- Si(110), with one H on each top Si atom versus amorphous SiO2 with 4.1 OH per nm², initial uptake of B2H6 with no inhibitor, gas-phase precursor at a pressure of 10 Pa: transition-state theory on rev-vdW-DF2//r²SCAN+rVV10 (no better than guessing on published processes) (remark: this method missed its lab check on sticking probabilities; first steps on ideal surfaces, not a film's selectivity; one patch of a glass that a learned potential made; the slab has a lower form; this approach missed its lab check on selectivity; uptake on H-terminated Si(110) may be too low) log10 of the uptake rate on H-terminated Si(110) over that on SiO2 (400 °C) -5.8, log10 of the uptake rate on H-terminated Si(110) over that on SiO2 (500 °C) -4.9, log10 of the uptake rate on H-terminated Si(110) over that on SiO2 (600 °C) -4.2